tetragonal O$_8$ScV$_2$Y (space group I$\bar{4}$) by LDA => electron effective mass 1.94 m_e
monoclinic BiBr$_4$Sb$_3$Te$_4$ (space group Cm) by rVV10 => electron effective mass 0.46 m_e
rhombohedral CsIO$_6$Sr$_2$ (space group R$\bar{3}$) by PBEsol => electron effective mass 0.55 m_e
orthorhombic Mn$_2$SnO$_4$ (manganese orthostannate) (space group Cmmm) by r2SCAN => electron effective mass 0.35 m_e
Ca6Se3Te2S (space group C2/m) by MS1 (remark: doubtful) => electron effective mass 0.41 m_e
tetragonal FH$_3$Na$_4$ (space group I4/mmm) by PBEsol => electron effective mass 0.53 m_e
monoclinic ordered LiBa$_{0.75}$Sr$_{0.25}$P (space group C2/m) by LDA (remark: doubtful) => electron effective mass 0.40 m_e
trigonal H$_6$Mg$_2$Sr (space group P$\bar{3}$1m) by LDA (VWN) => electron effective mass 0.49 m_e
orthorhombic CdMgO$_6$Zn$_4$ (space group Pmm2) by PBEsol => electron effective mass 0.15 m_e
orthorhombic ClI$_3$MgRb$_2$ (space group Immm) by r2SCAN+D3(BJ)-ATM => electron effective mass 0.45 m_e
NaInGa2S4 (space group I4/m) by PBEsol => electron effective mass 0.43 m_e
monoclinic Al$_2$GaIn$_3$N$_6$ (space group C2/m) by TASK => electron effective mass 0.20 m_e
monoclinic Ag$_4$S$_3$TeTi (space group Cm) by r2SCAN => electron effective mass 1.99 m_e
triclinic ordered CdSn$_{0.5}$Si$_{0.5}$As$_{0.5}$Sb$_{1.5}$ (space group P1) by TASK => electron effective mass 0.05 m_e
Al3GaP2AsSb (space group Pmm2) by SCAN => electron effective mass 0.28 m_e
tetragonal HfS$_4$Sr$_2$ (space group I4/mmm) by PBEsol (remark: doubtful) => electron effective mass 0.22 m_e
rhombohedral ordered Ba$_{0.5}$Sr$_{0.5}$Se$_{0.5}$Te$_{0.5}$ (space group R3m) by PBEsol => electron effective mass 0.37 m_e
Li2Pb2Se3 (space group C2/m) by MN15-L => electron effective mass 0.28 m_e
rhombohedral ordered InP$_{0.6}$Sb$_{0.4}$ (space group R3m) by HISS => electron effective mass 0.06 m_e
NaAg4Cl5 (space group I4/mmm) by rev-vdW-DF2 => electron effective mass 0.29 m_e
monoclinic O$_6$Sb$_2$Sn (space group C2/c) by HSE06 => electron effective mass 0.45 m_e
rhombohedral IrKSe$_2$ (space group R3m) by r2SCAN => electron effective mass 0.36 m_e
LiLu2NbO6 (space group R3) by TASK (remark: doubtful) => electron effective mass 4.39 m_e
CaAlInO4 (space group P21/m) by r2SCAN => electron effective mass 0.37 m_e